DFT results

r2SCAN predicts that Ni2Pd2Au3In2 (Cm) has a bulk modulus of 154 GPa.

PET-OMat-S (machine-learned potential) predicts that Ca3Mg2Ga (Cmmm, #65) has a bulk modulus of 28 GPa.

r2SCAN predicts that ordered Hf0.5Zr0.5Pt (P4mm, #99) has a bulk modulus of 143 GPa.

PET-OMAD-S (machine-learned potential) gives BeZnSnGeP4 (I-4) a bulk modulus of 78 GPa.

SevenNet-0 (machine-learned potential) gives CoPdNi2 (P-6m2) a bulk modulus of 195 GPa.

rVV10 gives HfNAt (Pmmn, #59) a bulk modulus of 46 GPa.

PBEsol predicts that Lu6Al2N (Fm-3m) has a bulk modulus of 74 GPa.

PET-OMat-S (machine-learned potential) predicts that Nb8MnReMo2 (C2/m, #12) has a bulk modulus of 200 GPa.